DFT results

According to HSE06, Au3AlGa2Se6 [C2/m, monoclinic] has a calculated electronic band gap of 1.13 eV.